Calculated properties

Task: estimate the GLLB-SC result for Ag₂BaHfTe₄ (Cmm2) (at p = 4 GPa) (remark: doubtful).
Answer: directionally averaged hole effective mass (harmonic mean) 0.455 m₀

Task: estimate the DFT (LDA) result for cubic BaTiO3 (Pm-3m) (+2% biaxial strain in the (111) plane).
Answer: directionally averaged hole effective mass (harmonic mean) 1.171 m₀

Q: What does DFT (LDA) give for Ge₂In₂O₅ (P3̄m1) (remark: doubtful: the gap is so narrow that the bands may be inverted)?
A: The directionally averaged hole effective mass (harmonic mean) is 1.217 m₀.

Q: What does mBJ give for rubidium fluorosulfite (P2₁/m) ((001) biaxial strain, ε = +1%) (remark: doubtful)?
A: The directionally averaged hole effective mass (harmonic mean) is 6.748 m₀.

Q: What does DFT-PBE give for burnt lime?
A: The directionally averaged hole effective mass (harmonic mean) is 0.856 m₀.

Task: estimate the AM05 result for O₉Pb₃SnTi₂ (Cmmm) (remark: doubtful).
Answer: directionally averaged hole effective mass (harmonic mean) 0.504 m₀

Q: What does rev-vdW-DF2 give for Bi₂SeTe₂ (R3m)?
A: The directionally averaged hole effective mass (harmonic mean) is 0.091 m₀.

Q: What does DFT-PBEsol give for zirconium(IV) oxide (P4₂/nmc) (sheared by +3.38% between the [110] and [001] axes) (remark: doubtful)?
A: The directionally averaged hole effective mass (harmonic mean) is 1.568 m₀.

Q: What does GFN1-xTB (tight binding) give for Ge₃Si₁₁ (Imm2) (uniaxial [100] strain of +3%) (remark: doubtful: the gap is so narrow that the bands may be inverted)?
A: The directionally averaged hole effective mass (harmonic mean) is 0.291 m₀.

Task: estimate the PBE+D4 result for alpha-quartz silicon(IV) oxide ((0001) biaxial strain, ε = +1%) (remark: doubtful: the differences between the cells may be largely numerical noise or rounding).
Answer: directionally averaged hole effective mass (harmonic mean) 3.193 m₀

Task: estimate the rev-vdW-DF2 result for WMoO4 (Cm) (at 4 GPa).
Answer: directionally averaged hole effective mass (harmonic mean) 0.419 m₀

Task: estimate the DFT-PBEsol result for BaPbHf2O6 (P4/mmm) (remark: doubtful).
Answer: directionally averaged hole effective mass (harmonic mean) 1.565 m₀